DFT (r2SCAN) run on ordered In0.75Ga0.25Te0.25Se0.75 (R3m, no. 160) finished: bulk modulus = 19 GPa